Computed values

## Pb3S2Se in I4/mmm
PW91 results
effective mass of electrons: 0.14 m0

## In2GaSb3 in P3m1
PBE results
mass density: 5.353 g/cc
average nearest-neighbor distance: 2.782 Å
cell parameter a: 4.596 Å
c-axis lattice parameter: 11.27 Å
mean Sb-site bond distance (CN = 4): 2.817 Å

## La2BiFeO6 in R-3
MACE-MPA-0 (machine-learned potential) results
remark: without LO-TO splitting
highest Γ-point phonon frequency: 511 cm^-1

## Mo3Ni2Si10 in I4/mmm
PET-OMat-S (machine-learned potential) results
second-order elastic constant C44: 114.2 GPa
Poisson's ratio (Voigt–Reuss–Hill average): 0.251
longitudinal wave velocity of the polycrystalline aggregate: 7.495 km s⁻¹
polycrystalline shear wave velocity: 4.321 km s⁻¹
Debye temperature derived from elastic moduli: 583.7 K

## MgZnO2 in Cmmm
r²SCAN results
formation energy per atom: -2.27 eV per atom

## Hf2Nb3N5 in P-6m2
PBE results
calculated band-gap energy: 0.00 eV

## ZrRuSiN in R3m
r²SCAN results
electronic DOS in a window of about ±0.2 eV centered on the Fermi energy: 0.598 states/eV per atom
average band velocity magnitude at E_F: 2.931 10⁵ m/s

## TaCrN2 in P3m1, no spin
LDA results
calculated band-gap energy: 0.00 eV

## CoIrGe2Si2 in R-3m
SevenNet-l3i5 (machine-learned potential) results
second-order elastic constant C44: 25.89 GPa

## TaWMo2Si8 in Cmm2, at 3 GPa
PBEsol results
average volume per atom: 13.4 Å³ per atom

## KCu3O2 in R-3m
SevenNet-l3i5 (machine-learned potential) results
bulk elastic modulus: 49 GPa

## Ga2BP3 in P3m1
GW (G₀W₀@PBE) results
calculated smallest valence-to-conduction band gap at the same k-point: 1.649 eV

## SnGe in R3m, +1.5% biaxial strain in the (0001) plane
GFN1-xTB (tight binding) results
average volume per atom: 28.9 Å³ per atom

## ZrO2 in P42/nmc, -1.5% uniaxial strain along [001]
rigid-ion Morse (force field) results
remark: doubtful: this method may have relaxed the cell to another structure than the given one
wavenumber of the lowest-lying optical phonon at the Brillouin zone centre (negative if imaginary): 446.3 cm^-1

## Sc2In3Ga3O12 in R3, on the lattice of Sc2Al3In3O12
PBE results
calculated band-gap energy: 2.96 eV

## Be4Zn4S7Se in P3m1
PBE results
formation energy per atom: -0.85 eV per atom

## PtCoNiAl in P4mm, on the lattice of TiCoNiAl
PBE results
electronic DOS in a window of about ±0.2 eV centered on the Fermi energy: 1.059 states/eV per atom
average band velocity magnitude at E_F: 1.915 10⁵ m/s
spin polarization around the Fermi energy: -52.17 %
highest spin magnetic moment among all atomic sites: 1.332 μB
isotropically averaged Drude plasma energy: 3.789 eV
ω_p (basal plane): 4.121 eV

## BiFeS3 in R3m, at 8 GPa
PBEsol results
electronic DOS in a window of about ±0.2 eV centered on the Fermi energy: 0.684 states/eV per atom
spin polarization around the Fermi energy: -19.86 %
highest spin magnetic moment among all atomic sites: 1.229 μB

## Ru4GeSi3 in R3
SCAN results
remark: doubtful: the gap is so narrow that the bands may be inverted
m_h* (harmonic average over directions): 1.496 m0

## Cs3KAg2Sb2 in Pm, +3% biaxial strain in the (001) plane, other dimensions held
PET-MAD-S 1.6 (machine-learned potential) results
strain energy per atom: 7.048 meV per atom
avg. in-plane stress (+ = tension): 0.883 GPa

## CoNiSi2 in Pmn21, -1% biaxial strain in the (001) plane
PET-MAD-S 1.6 (machine-learned potential) results
strain energy per atom: 2.321 meV per atom
avg. in-plane stress (+ = tension): -3.223 GPa

## LuErCo2C4 in Pmc21
PBE results
average volume per atom: 10.3 Å³ per atom

## PbTi2SiO6 in P4mm
LAK results
average volume per atom: 14.1 Å³ per atom

## CoNi3Si8 in R-3m, +2.25% shear strain between [1-100] and [11-20]
PBE results
remark: doubtful: the result may have an error that comes from the set-up or the analysis
distance from Si to its farthest first-shell neighbor: 2.700 Å